formula & space group & case & theory & remark & substitution energy E$_{sub}$ [eV] \\
\hline
Ti$_4$AlGeC$_2$ & P$\bar{6}$m2, no. 187 & point defect As$_{\mathrm{Ge}}$, substitution level 1/4 & PET-MAD-S 1.6 (machine-learned potential) & - & -0.44 \\
MnCoPtZn & F$\bar{4}$3m, no. 216 & point defect Ga$_{\mathrm{Co}}$, substitution level 1/8 & r2SCAN & - & -0.50 \\
TiMoSe$_3$Te & P3m1, no. 156 & point defect P$_{\mathrm{Se}}$ (site 2 of 3), substitution level 1/12 & rVV10 & - & 0.94 \\
MgCN2 & Pnma & P substituting for N (site 2 of 2), 1 in 16 & r²SCAN+rVV10 & - & 3.67 \\
ordered W$_{1.5}$Mo$_{0.5}$CuAl$_5$ & P4/mmm, no. 123 & point defect Pb$_{\mathrm{Al}}$ (next to 6 Al, 2 Cu, 1 Mo and 3 W), substitution level 1/20 & r2SCAN & - & 2.76 \\
M-GdTaO$_4$ & - & point defect Al$_{\mathrm{Ta}}$, substitution level 1/4 & MACE-MPA-0 (machine-learned potential) & - & 4.87 \\
ordered In$_{0.625}$Ga$_{0.25}$Al$_{0.125}$N & P3m1, no. 156 & point defect O$_{\mathrm{N}}$ (site 2 of 8), substitution level 1/24 & PBEsol & - & -2.23 \\
FeSi2 & P4/mmm & Ge substituting for Si, 1 in 16 & r²SCAN-L & doubtful: it includes the strain energy of another functional's geometry & 0.65 \\